DFT results

Compound & Symmetry & Theory & Result \\
\hline
La2SeS2 & Immm & r²SCAN+rVV10 & elastic constant (C11) 93.4 GPa; elastic constant (C12) 31.1 GPa; elastic constant (C13) 32.2 GPa; elastic constant (C22) 100 GPa; elastic constant (C23) 41.3 GPa; elastic constant (C33) 65.0 GPa \\
HfAg2F6 & P42/mnm & r2SCAN meta-GGA & mean electron effective mass 0.60 electron masses \\
PuInTl2Br6 & P21/c & r²SCAN+U & volume 36.9 Å³ per atom \\
Cu4PdSc5 & P4/mmm & r2SCAN meta-GGA & elastic constant (C11) 147 GPa; elastic constant (C12) 79.4 GPa; elastic constant (C13) 75.3 GPa; elastic constant (C33) 152 GPa; elastic constant (C44) 48.5 GPa; elastic constant (C66) 52.0 GPa \\
Rh2Se3O9 & P63/m & r2SCAN meta-GGA & electron mass (in the ab plane) 3.2 m_e; electron mass (along c) 5.2 m_e \\
HgBa & Pm-3m & r2SCAN meta-GGA & bulk modulus 27 GPa \\
RhPt2Cu8 & C2/m & r2SCAN meta-GGA & unscreened plasma energy of free electrons 4.23 eV; least unscreened plasma energy over polarisations 3.65 eV; plasmonic quality −ε1/ε2 at 633 nm 0.53; sunlight absorbed by an opaque piece 34 %; daylight through a 10 nm film 23 %; width of hyperbolic range 0.00 eV \\
C4H3KN2O4 & C2/c & r²SCAN+rVV10 & electrons per atom (filled shells, N 2p) 2.7; band centre from the valence band top (filled shells, N 2p) -5.57 eV; electrons per atom (filled shells, H 1s) 0.7; band centre from the valence band top (filled shells, H 1s) -4.84 eV \\
SnRh3 & Pm-3m & r2SCAN meta-GGA & volume 15.1 Å³ per atom \\
Ca3MgO & Pm-3m & r2SCAN meta-GGA & mean Bader charge (Ca) 1.26 e; mean Bader charge (Mg) -2.17 e; mean Bader charge (O) -1.60 e \\
C4H24Cl7LuN4 & Pba2 & r²SCAN+rVV10 & energy above hull 43 meV/atom; cohesive energy 3.70 eV/atom; density 1.98 g/cm³ \\
ScPtSr2O6 & Fm-3m & r2SCAN meta-GGA & plasma frequency 2.14 eV; rms Fermi velocity 2.45 ×10⁵ m/s; resistivity times mean free path 28.6 ×10⁻¹⁶ Ω m²; spin polarisation of current -92 % \\
Gd3RbF10 & P63mc & r2SCAN meta-GGA & largest spin moment within a sphere 6.86 μB; mean spin splitting in the top 1 eV of filled states 0.002 eV; mean spin splitting in the bottom 1 eV of empty states 0.00 eV \\
Mn8Sr13O30 & P-1 & r²SCAN+U & nearest neighbours (Mn–O) 1.81 Å; nearest neighbours (Sr–O) 2.41 Å \\
AuCaBaSb & F-43m & r²SCAN+rVV10 & bulk over shear modulus 2.99; longitudinal sound speed 3.00 km/s; transverse sound speed 1.45 km/s; mean sound speed 1.62 km/s; Debye temperature 155 K; minimum lattice thermal conductivity 0.34 W/(m K) \\
Ca3CoScO6 & R-3c & r²SCAN+U & bulk over shear modulus 1.65; longitudinal sound speed 7.83 km/s; transverse sound speed 4.53 km/s; mean sound speed 5.03 km/s; Debye temperature 663 K; minimum lattice thermal conductivity 1.8 W/(m K) \\
CaYPd2 & P4/mmm & r2SCAN meta-GGA & colour CIELAB (L*) 81; colour CIELAB (a*) 3; colour CIELAB (b*) 20; colour CIELAB (C*) 20 \\
LiSbF4 & P213 & r2SCAN meta-GGA & mean electron effective mass 3.10 electron masses \\
Fr3SiSe3 & C2/m & r²SCAN+rVV10 & volume 39.2 Å³ per atom \\
Li3Cd2PtO6 & C2/m & r2SCAN meta-GGA & states at the Fermi level 0.35 per eV per atom \\
Al2SeS2 & C2/m & r²SCAN+rVV10 & formation energy -1.12 eV per atom \\
ordered Ba0.5Sr0.5Au & P4/mmm & r2SCAN meta-GGA & absorption of a small sphere in water (400 to 700 nm) 32 μm²/μm³; absorption of a small sphere in water (700 to 1350 nm) 12 μm²/μm³ \\
Pd6BiO8 & Fm-3m & r2SCAN meta-GGA & wavelength (dip in reflectance) 540 nm; reflectance (dip in reflectance) 30 % \\
Sc6InAl3 & P21/m & r2SCAN meta-GGA & nearest neighbours (Sc–Al) 2.86 Å; nearest neighbours (Sc–In) 2.91 Å; nearest neighbours (Sc–Sc) 2.97 Å \\
Gd2CuO4 & I4/mmm & r2SCAN meta-GGA & shear modulus 68.3 GPa; Young's modulus 179 GPa; Poisson ratio 0.31; density 8.22 g/cm³; hydrostatic bulk modulus 154 GPa; universal anisotropy index 1.8 \\
UHgTl2Br6 & P1 & r²SCAN+U & electron density of states mass 12 m_e; effective density of conduction states at 300 K 1e+21 per cm³; distance to the next conduction band of its spin 0.00 eV; distance to the conduction bottom of the other spin 0.97 eV; hole mass 3.9 m_e; hole density of states mass 3.8 m_e \\
Sc4Ru3Ir & I4/mmm & r2SCAN meta-GGA & wavelength (dip in reflectance) 680 nm; reflectance (dip in reflectance) 36 % \\
NiP2O7 & P-1 & r²SCAN+U & gap slope with pressure -6.8 meV/GPa; calculated gap slope with log volume 0.30 eV; calculated least direct gap slope with log volume 0.53 eV; log moment slope with log volume 0.04; hydrostatic bulk modulus 43.4 GPa \\
HfAsSe & Immm & r2SCAN meta-GGA & elastic constant (C11) 174 GPa; elastic constant (C12) 35.0 GPa; elastic constant (C13) 64.7 GPa; elastic constant (C22) 280 GPa; elastic constant (C23) 51.5 GPa; elastic constant (C33) 193 GPa \\
CaRh3ZnGa & P-6m2 & r2SCAN meta-GGA & unscreened plasma energy of free electrons 4.44 eV; least unscreened plasma energy over polarisations 3.46 eV; lowest plasmon 11.23 eV; plasmonic quality −ε1/ε2 at 633 nm 0.91; sunlight absorbed by an opaque piece 33 %; daylight through a 10 nm film 32 % \\
Hf3C2As & P63/mmc & r2SCAN meta-GGA & absorption of a small sphere in water (400 to 700 nm) 15 μm²/μm³; absorption of a small sphere in water (700 to 1350 nm) 7.2 μm²/μm³ \\
Cs2NaScSb2 & Ibam & r²SCAN+rVV10 & formation energy -0.85 eV per atom \\